First-principles data

LiInO2 in #129 ((001) biaxial strain, ε_∥ = +1.5%, ε_⊥ = 0) was studied in DFT-LDA, where its strain energy per atom equals 3.551 meV per atom and its mean biaxial stress (tension positive) equals 3.299 GPa.

Within r²SCAN+SOC, BaCaTi2O6 in #225 (under biaxial strain of -1.5% in the (111) plane) is found to have a strain energy per atom of 6.859 meV per atom and a mean biaxial stress (tension positive) of -6.160 GPa.

Within PET-OMat-S+D3(BJ) (machine-learned potential), K2Li3GaO4 in P21/c (+1.6% biaxial strain in the (001) plane, other dimensions held) is found to have a strain energy per atom of 2.730 meV per atom and a mean biaxial stress (tension positive) of 2.140 GPa.

NbW3C4 in Imm2 (-1.5% biaxial strain in the (100) plane) was studied in MACE-MPA-0 (machine-learned potential), where its strain energy per atom equals 12.65 meV per atom and its mean biaxial stress (tension positive) equals -12.91 GPa.

Within PET-OMat-S (machine-learned potential), Nb3Mn8Al in P3m1 (-3% biaxial strain in the (0001) plane, other dimensions held) is found to have a strain energy per atom of 36.55 meV per atom and a mean biaxial stress (tension positive) of -16.58 GPa.

Al3As2Sb in #44 (+2.4% uniaxial strain parallel to [100]) was studied in DFT-LDA, where its strain energy per atom equals 4.253 meV per atom and its uniaxial tensile stress (negative in compression) equals 2.319 GPa.

Within PET-OMAD-S (machine-learned potential), Ru5Pt3 in #25 (+2% uniaxial strain parallel to [100]) is found to have a strain energy per atom of 6.115 meV per atom and a uniaxial tensile stress (negative in compression) of 6.732 GPa.

InGaAl2O6 in #8 (+1% uniaxial strain parallel to [100]) was studied in DFT (PBE), where its strain energy per atom equals 0.325 meV per atom and its uniaxial tensile stress (negative in compression) equals 1.072 GPa.